First-principles data

We ran DFT-r2SCAN on W (Im-3m) (in compression along [111], other stresses relaxed) (remark: past the first instability in r2SCAN) and found that its d_min(W–W) at peak stress (neighbor pairs of the unstrained lattice) is 1.92 Å and its length of the longest original W–W bond at the stress maximum is 3.18 Å.